Simulation summary

Task: estimate the r2SCAN+rVV10 result for the reaction Si-N + NH3 → Si-NH2 + H-N of one molecule with one Si-N bond in a-SiCN:H (21 at.% H, Si46N32C26H28) (a single 1.81 Å bond taken as typical, Si under attack has 3 Si–N and 1 Si–C bonds, leaving N bridges 3 Si with angles of 113° and 121° to the attacked bond) (remark: barely checked against measurements; the glass is a bond-switching model; other bonds change too; this glass's gap and easiest reactions may be those of defects; probably about 0.2 eV too low, to judge by coupled cluster on molecules; the search may have missed a lower form).
Answer: E(TS) − E(free molecule) − E(empty glass) 2.43 eV and E_act with respect to the molecule's most favorable state next to the bond 2.19 eV

Q: What does transition-state theory on RPBE with r2SCAN+rVV10's prefactor give for a single Cu adatom on a pseudomorphic Zn monolayer on Cu(100) (remark: not checked against measurements; the added element's arrangement is assumed)?
A: The rate constant k_hop(25 °C) per path, easiest direction is 890000 s⁻¹, the rate constant k_hop(100 °C) per path, easiest direction is 1.9e+07 s⁻¹, the rate constant k_hop(250 °C) per path, easiest direction is 6e+08 s⁻¹ and the rate constant k_hop(400 °C) per path, easiest direction is 4.1e+09 s⁻¹.